First-principles data

Within r2SCAN, cubic Fe3Ni4As4 in P-43m, no. 215 is found to have a theoretical density of 7.01 g/cm^3, an energy relative to competing phases of 71 meV/atom, a cohesive energy of 4.16 eV per atom and a total DOS at the Fermi energy of 0.20 per eV per atom.

Within PBE, orthorhombic RbSbF6 in Cmcm, no. 63 is found to have a formation energy per atom of -2.54 eV per atom.

orthorhombic Cs2AgTaSe4 in Imm2, no. 44 was studied in r2SCAN+rVV10, where its atomic volume equals 34.3 Å³/atom.

Within PBEsol, cubic Co2BeSi in Fm-3m, no. 225 is found to have a PBEsol (∂P/∂T)_V at 300 K of 6.27 MPa/K.

Within r2SCAN, orthorhombic Co2Ni3Zn5 in C2221, no. 20 is found to have a theoretical density of 8.50 g/cm^3, an energy relative to competing phases of 94 meV/atom, a cohesive energy of 3.16 eV per atom and a total DOS at the Fermi energy of 0.55 per eV per atom.

Within r2SCAN, triclinic PbBiO2F in P-1, no. 2 is found to have a formation energy per atom of -1.67 eV per atom.

Within HSEsol, rhombohedral KAu2As in R-3m, no. 166 is found to have an atomic volume of 33.2 Å³/atom.

Within r2SCAN, tellurite (TeO2) is found to have a theoretical density of 5.55 g/cm^3, an energy relative to competing phases of -63 meV/atom and a cohesive energy of 3.71 eV per atom. Experiment gives TeO2 (Pbca) a density of 5.91 g/cm³ (orthorhombic, 273 K). Experiment gives TeO2 (P41212) a cohesive energy of 241.8 kcal/mol, or 3.495 eV per atom.

Within r2SCAN+D4, monoclinic Y3SbSe6 in Pm, no. 6 is found to have a computed bandgap energy of 1.55 eV.

Within r2SCAN, rhombohedral Ca2Au3Zn14 in R-3m, no. 166 is found to have an atomic volume of 16.6 Å³/atom.

rhombohedral Sr3Pb3Fe2O12 in R3, no. 146 was studied in r2SCAN+U, where its atomic volume equals 13.5 Å³/atom.

LiPt3O4 in P-43n (no spin) was studied in r2SCAN, where its formation energy per atom equals -0.93 eV per atom.

orthorhombic ZnCoSeS in I212121, no. 24 was studied in r2SCAN, where its maximum altermagnetic splitting ΔE_max equals 0.19 eV, its mean altermagnetic band splitting equals 0.058 eV and its E(lowest non-altermagnetic order) − E(lowest altermagnetic order) equals 15.8 meV per magnetic atom.

orthorhombic RbNi(SeH)Se in Pnma, no. 62 was studied in r2SCAN+rVV10, where its magnetic moment equals 0.00 μ_B/atom.

Within r2SCAN, SrGaPbH in P3m1 is found to have an atomic volume of 23.0 Å³/atom.

hexagonal BaCdPb in P63/mmc, no. 194 was studied in r2SCAN, where its computed bandgap energy equals 0.00 eV.

Within r2SCAN, orthorhombic IrZn6 in Cmmm, no. 65 is found to have an incompressibility of 119 GPa.

Within PBE+D3, monoclinic SbBrF2 in C2, no. 5 is found to have a theoretical density of 4.03 g/cm^3.

Within r2SCAN, Rb2BiF5 in Cmcm is found to have an atomic volume of 19.3 Å³/atom.

hexagonal RbZnBi in P63/mmc, no. 194 was studied in r2SCAN, where its theoretical density equals 5.50 g/cm^3 and its energy relative to competing phases equals -45 meV/atom.

rhombohedral Sc4MgAl8 in R3m, no. 160 was studied in r2SCAN, where its magnetic moment equals 0.18 μ_B/atom.

In2SnTeBr2 in Cmmm was studied in HSE06, where its computed direct band gap equals 0.85 eV.

Within r2SCAN+rVV10, YO(OH) in Pmn21 is found to have a theoretical density of 4.72 g/cm^3, an energy relative to competing phases of 33 meV/atom and a cohesive energy of 5.98 eV per atom.

tetragonal K2MoCl6 in I4/mmm, no. 139 was studied in a test of r2SCAN's magnetic order (no splitting calculated), where its HSE06 mean altermagnetic band splitting equals 0.000 eV.